Formula; System; Theory; Remark; Result
xenotime TbPO4 (100)/tetragonal La2O2Te (101) junction; -; r2SCAN+rVV10; -; "work of separation 0.72 J/m²; shortest distance across 2.17 Å; interface dipole 1.47 eV"
PdSi contact on GaSb (110); -; r2SCAN with HSE06 band edges; "this method failed a lab check: a barrier's change between two contacts on one III–V crystal; this method failed a lab check: a barrier's change between two nitrides or other such compounds on Si or Ge"; "electron barrier 0.32 eV; hole barrier 0.22 eV"
Cr(110) on LaOBr(001) (matlockite structure); -; r2SCAN+rVV10 with HSE06 band edges; -; electron barrier 1.26 eV
Cl as an interstitial at the interface of C49-TiSi2(010) on Si0.5Ge0.5(001); 1.62×10¹⁴ per cm²; HSE06; "a lone dopant may differ; an idealized interface; the same calculation in r2SCAN failed its lab check"; "segregation energy (from the interior of Si0.5Ge0.5) -2.99 eV; segregation energy (from the interior of C49-TiSi2) -6.82 eV; partition energy (inside C49-TiSi2 less inside Si0.5Ge0.5) 3.83 eV; shift of the electron barrier (doped less clean) 0.20 eV"
R-3m Bi3Se4(0001) on R-3c Ga2O3(0001); -; r2SCAN+rVV10 with HSE06 band edges; this method failed a lab check: a barrier's change between two metals on one substrate; "electron barrier 2.03 eV; hole barrier 2.60 eV"
amorphous Ta0.6B0.4O2.1 on GaN; -; dielectric-dependent PBE0; a learned potential made the glass; calculated insulator gap 6.449 eV
hexagonal Zn (10-10)/post-perovskite CaPtO3 (001) junction; -; r2SCAN+rVV10; -; shortest distance across 1.95 Å
a-SiO2/largely crystalline HfO2 with a dipole layer of mixed oxide, 75% Ti plus 25% Ga; -; r2SCAN with HSE06's opening; a learned potential made the glass; calculated slab gap 4.274 eV